crystal	system	method	remark	result
amorphous Ga-Zn oxide (Ga:Zn = 1:5)	O atom (bonded to 1 Ga and 2 Zn; 3.94 Å from the defect) at interstitial H (charge +1; as a hydroxyl; nearest metals Zn at 2.4 Å, Zn at 2.6 Å, Zn at 2.6 Å, Zn at 2.6 Å and Zn at 2.7 Å)	LAK on r2SCAN geometries	such values missed their lab check; a learned potential made the glass	C_Q(¹⁷O) 3.92 MHz
a-InGaZnO4 (low density, 5.53 g/cc)	O atom (bonded to 3 In and 1 Ga; 3.21 Å from the defect) at an O vacancy holding one H (charge -1; as H on metal; the missing O was bonded to 3 In and 1 Ga; nearest metals Ga at 1.9 Å, In at 2.6 Å, In at 2.7 Å, In at 3.1 Å and Ga at 3.2 Å)	LAK on r2SCAN geometries	such values missed their lab check; a learned potential made the glass; metals trap two of the electrons, and in HSE06 such forms are almost never as stable as charge +1; includes a lasting rearrangement of the glass; the sign means little, as η is near 1	C_Q(¹⁷O) 1.78 MHz
amorphous In-Ga-Zn oxide (In:Ga:Zn = 1:1:2)	O atom (bonded to 2 In and 1 Zn at 1.90 to 2.21 Å), defect-free, quenched sample 1	r2SCAN with semicore states	such values missed their lab check; a learned potential made the glass	C_Q(¹⁷O) 4.21 MHz
amorphous InGaZnO_x (In/Ga/Zn molar ratio 4/1/1)	O atom (bonded to 4 In at 2.12 to 2.30 Å), no defects, quench #4	DFT-r2SCAN	such values missed their lab check; a learned potential made the glass	C_Q(¹⁷O) -1.43 MHz; EFG asymmetry parameter η 0.33
amorphous InGaZnO_x (In/Ga/Zn molar ratio 10/1/1)	O atom (bonded to 4 In; 3.14 Å from the defect) at an O vacancy (charge +2; the missing O was bonded to 4 In; nearest metals In at 2.3 Å, In at 2.4 Å, In at 2.4 Å, In at 2.8 Å and In at 3.4 Å)	DFT-r2SCAN	such values missed their lab check; a learned potential made the glass	C_Q(¹⁷O) -2.05 MHz; EFG asymmetry parameter η 0.10
indium gallium oxide (amorphous, 2 In per 1 Ga)	O atom (bonded to 2 In and 1 Ga; 2.48 Å from the defect) at interstitial H (charge +1; as a hydroxyl; nearest metals Ga at 2.5 Å, Ga at 2.6 Å, In at 2.7 Å, In at 2.8 Å and In at 2.9 Å)	LAK on r2SCAN geometries	such values missed their lab check; a learned potential made the glass	C_Q(¹⁷O) 4.90 MHz
indium gallium oxide (amorphous, 1 In per 2 Ga)	O atom (bonded to 3 Ga at 1.84 to 1.95 Å), no defects, quench #1	LAK on r2SCAN geometries	such values missed their lab check; a learned potential made the glass	C_Q(¹⁷O) 6.25 MHz
amorphous In-Ga oxide (In:Ga = 1:1)	O atom (bonded to 3 Ga at 1.86 to 1.97 Å), defect-free, quenched sample 2	LAK on r2SCAN geometries	such values missed their lab check; a learned potential made the glass	C_Q(¹⁷O) 4.71 MHz